Calculations on Ti5Si3(0001)/Si(111) interface with As substituted for Si (0.65×10¹⁴ per cm²) with r2SCAN (remark: another sort of site lies lower; an idealized interface; this method failed its lab check) yield a change in n-type Schottky barrier height (doped − undoped) of -0.01 eV.
With HSE06 with r2SCAN's spin-orbit shift, we obtain for PtTeSe/platinum diselenide bilayer a computed band gap Eg of PtSe2 of 1.741 eV and a computed band gap Eg of PtTeSe of 1.131 eV.
Calculations on hexagonal ruthenium(0001) grown on cubic potassium selenide (111) with r2SCAN+rVV10 (remark: this method failed a lab check: work of separation) yield a work of separation W_sep of 0.76 J/m2.
Calculations on the rhodium(001)/tantalum nitride (10−10) (tungsten carbide structure) interface with r2SCAN+rVV10 (remark: this method failed its lab check) yield a work of separation W_sep of 3.29 J/m2, a min(W_sep, 2γ_metal) of 3.29 J/m2 and a contact angle of 86 °.
Calculations on anti-Ruddlesden-Popper Ca4P2O(001) grown on cubic cesium hydride (100) with r2SCAN+rVV10 yield a work of separation W_sep of 0.78 J/m2, a shortest nearest-neighbor distance across the interface of 2.41 angstrom and an interface dipole of 2.20 eV.
Calculations on rhombohedral magnesium titanate (01-12) grown on monoclinic ScAl3N4(010) [wurtzite (11-20)] with r2SCAN+rVV10 yield a work of separation W_sep of 2.96 J/m2, a shortest nearest-neighbor distance across the interface of 1.80 angstrom and an interface dipole of 0.13 eV.
With r2SCAN+rVV10 with HSE06 band edges, we obtain for F-43m CdTe(110) on P31c Si3N4(10-10) a VBM of CdTe relative to Si3N4 of 1.02 eV and a CBM of CdTe relative to Si3N4 of -3.83 eV.
Calculations on Al segregated at the SiO2/Si(001) interface on the Si site, abrupt interface model (1.69×10¹⁴ per cm²) with r2SCAN (remark: an idealized interface; this method failed its lab check) yield an impurity energy at the interface relative to the Si interior of -1.18 eV.